Computed values

Q: What does r2SCAN give for the (001) face of orthorhombic BaAg2HfSe4 (I222) (12.8 Å thick layer)?
A: The CBM depth below vacuum is 3.66 eV.

Task: estimate the rev-vdW-DF2 result for a zinc-on-gallium substitution (10-fold site) in rhombohedral ScIr2Ga4 (R-3m) (1 of 16 replaced) (remark: doubtful: it includes the strain energy of another functional's geometry).
Answer: substitution energy E_sub 0.42 eV